Simulation summary

Task: estimate the GGA-PBEsol result for rhombohedral InPY2 (R-3m).
Answer: C13 45.78 GPa, C33 93.43 GPa, C44 42.90 GPa, ν_VRH 0.295, polycrystalline longitudinal elastic wave velocity vl 4.438 km/s and polycrystalline shear wave velocity 2.394 km/s

Task: estimate the GGA-PBEsol result for CoNi4 (R-3m).
Answer: C13 124.6 GPa, C33 446.3 GPa, C44 96.78 GPa, max. atomic spin moment ms 1.681 μB, ν_VRH 0.290 and polycrystalline longitudinal elastic wave velocity vl 6.401 km/s